{"compound": "Ba2SrGa2O6", "space_group": "C2/m", "method": "SevenNet-0 (machine-learned potential)", "E_f [eV/atom]": -2.32}
{"compound": "GaAl3N3P", "space_group": "Amm2", "system": "-1.5% strain along the [010] axis, no transverse cell relaxation", "method": "mBEEF", "theoretical band gap E_g [eV]": 0.18}
{"compound": "RhCu", "space_group": "P4mm", "method": "PET-OMat-S (machine-learned potential)", "shear modulus (VRH average) [GPa]": 77.86, "VRH-averaged elastic modulus E [GPa]": 204.5, "C11 [GPa]": 289.6, "C12 [GPa]": 124.6, "C13 [GPa]": 152.7, "C33 [GPa]": 213.2}
{"compound": "InAlSe3", "space_group": "Cc", "method": "GGA-PBEsol", "E_f [eV/atom]": -0.65}
{"compound": "Ga3PSb2", "space_group": "P3m1", "method": "DFT-LDA", "mean density of states in a window of roughly ±0.2 eV centred on E_F [states/eV per atom]": 0.047}
{"compound": "V2MoN3", "space_group": "R32", "method": "RPA@r2SCAN", "E_f [eV/atom]": -0.92}
{"compound": "ScIrCoGa", "space_group": "F-43m", "method": "HSE", "remark": "without LO-TO splitting", "top zone-centre optical mode [cm-1]": 302}
{"compound": "M-YTaO4", "space_group": "C2/c", "system": "+1% uniaxial strain along [100]", "method": "r²SCAN", "E_strained − E_unstrained [meV atom⁻¹]": 0.703, "uniaxial normal stress (compression negative) [GPa]": 1.834}
{"compound": "MgPd5", "space_group": "P-62m", "method": "r2SCAN+rVV10", "mean density of states in a window of roughly ±0.2 eV centred on E_F [states/eV per atom]": 1.131}
{"compound": "TaW2Mo3", "space_group": "P4/mmm", "method": "HSE", "bulk modulus B [GPa]": 290}
{"compound": "SrCa3Cl4Br4", "space_group": "Cm", "method": "GGA-PBEsol", "remark": "doubtful", "reciprocal of the direction-averaged inverse hole effective mass [m_e]": 1.558}
{"compound": "ZnSc2InN", "space_group": "P4/mmm", "method": "MACE-MPA-0 (machine-learned potential)", "lowest zone-centre optic mode frequency (negative when imaginary) [cm-1]": 53.55}
{"compound": "PdAuCuSn2", "space_group": "P3m1", "method": "HSE", "mean density of states in a window of roughly ±0.2 eV centred on E_F [states/eV per atom]": 0.255}
{"compound": "Mg6SO3Se2", "space_group": "P1", "system": "at 3 GPa", "method": "r²SCAN", "static relative permittivity": 10.9}
{"compound": "NaLi2Bi", "space_group": "R3m", "method": "GGA-PBEsol", "E_f [eV/atom]": -0.43}
{"compound": "kesterite Ag2ZnSnTe4", "method": "N12", "E_f [eV/atom]": -0.19}
{"compound": "TaPt2", "space_group": "Immm", "system": "at 6 GPa", "method": "r2SCAN-L", "mean density of states in a window of roughly ±0.2 eV centred on E_F [states/eV per atom]": 0.533, "average band velocity magnitude at E_F [10⁵ m/s]": 5.967}
{"compound": "Sc2SbTe", "space_group": "R3m", "method": "rSCAN", "average volume per atom [Å^3/atom]": 25.8}
{"compound": "RbPbTlBr6", "space_group": "P312", "method": "DFT-LDA", "electron band mass [m_e]": 0.96}
{"compound": "4H-SiC", "system": "(0001)-plane biaxial strain: -1.2%", "method": "rSCAN", "theoretical minimum vertical band gap [eV]": 3.762, "experiment": "unstrained SiC (cubic, F-43m): smallest direct gap = 6.0 eV (300 K)"}
{"compound": "MgHgZn2Te4", "space_group": "P3m1", "method": "HSE", "remark": "doubtful: it includes the strain energy of another functional's geometry", "E_f [eV/atom]": -0.62}
{"compound": "Na2TlInBr4", "space_group": "P2/m", "system": "-3% uniaxial strain along [100]", "method": "GGA-PBEsol", "lowest zone-centre optic mode frequency (negative when imaginary) [cm-1]": 24.87}
{"compound": "KHfF5", "space_group": "Immm", "method": "HSEsol", "theoretical minimum vertical band gap [eV]": 8.856}
{"compound": "BaSr3Au4Sn2", "space_group": "C2", "method": "r²SCAN", "mean density of states in a window of roughly ±0.4 eV centred on E_F [states/eV per atom]": 0.310, "maximum phonon frequency at Γ (simulation cell) [cm-1]": 132.3, "ΔH_mix relative to Ba2Au2Sn (Immm) and Sr2Au2Sn (Immm) [meV atom⁻¹]": 6.964}